Calculated properties

At the r2SCAN+DMFT at 600 K with a fixed double counting, paramagnetic level, CaTi<sub>2</sub>NbIn<sub>2</sub> intermetallic (No. 123) (double counting: fixed, kelvin: 600) shows a DMFT gap in the paramagnetic phase of 0.0 eV and a mass renormalisation factor within DMFT of 1.13.
In experiments on CaV2O4 (calcium ferrite type, Pnma), the optical gap is 0.07 eV (polycrystal, optical conductivity). According to PBEsol+DMFT at 600 K, paramagnetic, CaV<sub>2</sub>O<sub>4</sub> (calcium vanadium oxide) (No. 4) (double counting: following, kelvin: 600) has a DMFT gap in the paramagnetic phase of 0.0 eV, a max. long-lived local moment m<sub>z</sub> (DMFT, PM phase) of 1.90 Bohr magnetons and a largest unscreened (instantaneous) local moment along one axis within DMFT of 2.14 Bohr magnetons.
According to r2SCAN+DMFT at 600 K with a fixed double counting, paramagnetic, MgRuB<sub>4</sub> (magnesium ruthenium boride) (No. 55) (double counting: fixed, kelvin: 600) has a DMFT gap in the paramagnetic phase of 0.0 eV, a mass renormalisation factor within DMFT of 1.10 and an electronic specific heat coefficient γ per formula unit from dynamical mean-field theory of 4.4 mJ/(mol K²).
At the r2SCAN+DMFT at 600 K, paramagnetic level, MoO(SO<sub>4</sub>) (No. 85) (double counting: following, kelvin: 600) (remark: probably too wide) shows a DMFT gap in the paramagnetic phase of 1.7 eV.
At the r2SCAN+DMFT at 600 K, paramagnetic level, La<sub>2</sub>Bi<sub>2</sub>Ti<sub>2</sub>O<sub>3</sub> (lanthanum bismuth titanium oxide) (No. 139) (double counting: following, kelvin: 600) shows a DMFT gap in the paramagnetic phase of 0.0 eV and a mass renormalisation factor within DMFT of 1.42.